Calculated properties

Formula	Symmetry	Theory	Voigt–Reuss–Hill shear modulus [GPa]	Isotropic Young's modulus in the Voigt–Reuss–Hill (VRH) scheme [GPa]	ν_VRH
RuPb2	P42/mnm	PET-MAD-S 1.6 (machine-learned potential)	34.29	89.37	0.303